| compound | symmetry | theory | remark | net magnetic moment μ [μB per atom] |
|---|---|---|---|---|
| rhombohedral DyInTe₂ | R3̄m, no. 166 | r²SCAN+rVV10 | 4f moments left out | 0.0 |
| tetragonal rubidium niobate | P4mm, no. 99 | HSEsol | - | 0.0 |
| rhombohedral BiP₅ | R3, no. 146 | DFT-r2SCAN | - | 0.0 |
| orthorhombic Ba₂In₂Se₅ | Pna2₁, no. 33 | r²SCAN+rVV10 | - | 0.0 |
| orthorhombic Sc₅As₄Se | Immm, no. 71 | DFT-r2SCAN | - | 0.0 |
| tetragonal Ni₂PtCu₂Al₅ | P4/mmm, no. 123 | DFT-r2SCAN | - | 0.0 |
| hexagonal Hf₆TiN₈ | P6₃mc, no. 186 | DFT-r2SCAN | - | 0.0 |
| tetragonal magnesium thioindate | I4̄2m, no. 121 | DFT-HSE06 | - | 0.0 |
| K4Au2Se | I4/mmm | r²SCAN+rVV10 | - | 0.0 |
| tetragonal Fe₈Co₁₁Ge₄ | P4̄2m, no. 111 | DFT-r2SCAN | - | 1.8 |
| tetragonal ordered Sn₀.₁₂₅Ge₀.₈₇₅ | I4̄2m, no. 121 | DFT-HSE06 | - | 0.0 |
| monoclinic Ba₈Bi₃AsSe₂ | C2, no. 5 | DFT-r2SCAN | - | 0.0 |
| rhombohedral Ca₃Cd(O₂)₄ | R3̄, no. 148 | DFT-HSE06 | - | 0.0 |
| orthorhombic Pt₃Hg₂Bi₂ | Cmcm, no. 63 | DFT-r2SCAN | - | 0.0 |
| TiMnAl | P4122 | DFT-r2SCAN | - | 0.1 |
| orthorhombic NdWN₃ | Pca2₁, no. 29 | DFT-r2SCAN | 4f moments left out | 0.0 |
| monoclinic ordered MoTe₁.₅Se₀.₅ | P2₁/m, no. 11 | r²SCAN+rVV10 | - | 0.0 |
| rhombohedral Mg₁₁Al₆Ti₆O₃₂ | R32, no. 155 | DFT-HSE06 | - | 0.0 |
| Cu16PdB16Se15S16 | P1 | r²SCANh | - | 0.0 |
| trigonal Mg₂CdAs₂ | P3̄m1, no. 164 | DFT-r2SCAN | - | 0.0 |
| monoclinic K₇La₅H₂O₁₀ | C2/m, no. 12 | DFT-r2SCAN | - | 0.0 |
| tetragonal NaThMg₂P₂N | P4/nmm, no. 129 | r²SCAN+rVV10 | - | 0.0 |
| tetragonal Sr₂Cu₂ZnO₂Te₂ | I4/mmm, no. 139 | DFT-r2SCAN | - | 0.0 |
| tetragonal Tl₄WO₅ | I4, no. 79 | DFT-r2SCAN | - | 0.0 |